* ZrSiO4 in #141, Zr vacancy defect, charge -4, atom: O with 1 Si at 1.59 Å and 1 Zr at 2.06 Å, 2.2 Å from the defect: r2SCAN ΔSCF (remark: such values missed their lab check) O 1s XPS chemical shift relative to the defect-free host -2.22 eV, initial-state term of ΔE_B(O 1s) (defective minus perfect crystal) -2.25 eV, final-state relaxation contribution to the O 1s BE shift from the perfect-lattice value 0.03 eV
* amorphous InGaZnO4 (a-InGaZnO4), O atom (neighbours Ga at 1.96 Å (which has 5 O), Ga at 2.07 Å (5 O), In at 2.21 Å (5 O), In at 2.22 Å (6 O); 3.74 Å from the defect) at interstitial H (charge -1; as H on metal; nearest metals Ga at 1.7 Å, Zn at 1.8 Å, Ga at 2.9 Å, Zn at 2.9 Å and Ga at 3.2 Å): LAK ΔSCF on r2SCAN geometries (remark: not checked against measurements; a learned potential made the glass; usually not the lowest form at this charge; without the cell's charged background, about 0.2 eV higher per unit of positive charge) ΔBE(O 1s) relative to the O mean in the defect-free film -0.11 eV
* β-Si3N4(0001) with 6.0 F and 6.0 NH per nm², O atom (in C4H12HfO4; bonded to C and Hf; accepting an H bond from N) of reacted Hf(OMe)4 (turned into C4H12FHfO4 (with F from the slab, on Si)), surface coverage 0.67 nm⁻²: PBEsol ΔSCF on r2SCAN+rVV10 geometries (remark: not checked against measurements; other products may be lower) E_B(O 1s) − E_B(O 1s of O bonded to C and Hf in Hf(OMe)4 gas) -0.35 eV
* hydroxylated monoclinic HfO2(-111), with 2.3 terminal OH and 2.3 bridging OH per nm², O atom (in C2H6HfO2; bonded to C and Hf, and to Hf of the surface) of the adsorbed product of the step O-H* + O-Hf(OMe)3* → (O)2Hf(OMe)2* + MeOH (earlier: Hf(OMe)4 monomer binds at O-H and loses OMe as MeOH), coverage 0.76 per nm²: PBEsol ΔSCF on r2SCAN+rVV10 geometries (remark: not checked against measurements; the product may have lower forms) E_B(O 1s) − E_B(O 1s of O bonded to C and Hf in Hf(OMe)4 gas) -0.48 eV
* bilayer of a-Al2O3 on top of a-In3GaZn2O8, O atom (bonded to 2 Al at 1.75 to 1.77 Å and 1 Ga at 2.17 Å; 4.9 Å from the defect's centre; 1.8 Å into the amorphous Al2O3 from the interface) at an O vacancy (charge 0; 2.8 Å into the amorphous In3GaZn2O8 from the interface) in a stack: r2SCAN ΔSCF on HSE06 geometries (remark: atoms' shifts narrowly missed their lab check; one small model of the interface; includes a wider rearrangement of the stack; includes this model's interface dipole) O 1s binding energy shift relative to the average inside the defect-free amorphous In3GaZn2O8 0.86 eV
* amorphous In-Ga-Zn-O (In:Ga:Zn = 5:1:3), O atom (neighbours Zn at 1.95 Å (which has 4 O), In at 2.14 Å (6 O), In at 2.17 Å (5 O), In at 2.19 Å (6 O); 2.89 Å from the defect) at an O vacancy holding two H (charge 0; as two H on metals; the missing O was bonded to 2 In and 1 Zn; nearest metals In at 2.1 Å, In at 2.1 Å, Zn at 2.2 Å, In at 3.2 Å and Zn at 3.2 Å): LAK ΔSCF on r2SCAN geometries (remark: not checked against measurements; a learned potential made the glass) ΔBE(O 1s) relative to the O mean in the defect-free film -0.12 eV
* bilayer of a-HfO2 on top of a-In2O3, mean line of the regular O atoms inside the amorphous HfO2 in a stack: r2SCAN ΔSCF on HSE06 geometries (remark: one small model of the interface; includes this model's interface dipole) O 1s XPS peak shift towards higher binding energy from the average position inside the amorphous In2O3 0.19 eV
* SiO2 on the (001) surface of Si0.75Ge0.25 constrained in plane to the silicon lattice, O atom (bonded to 2 Si at 1.65 Å with an angle of 147°; 4.2 Å from the defect's centre; 0.2 Å into the Si0.75Ge0.25 from the interface) at interstitial H (charge -1; 0.2 Å into the amorphous SiO2 from the interface) in a stack: r2SCAN ΔSCF on HSE06 geometries (remark: atoms' shifts narrowly missed their lab check; one small model of the interface; the alloy is an ordered stand-in; includes this model's interface dipole) O 1s binding energy shift relative to the average inside the defect-free amorphous SiO2 -1.57 eV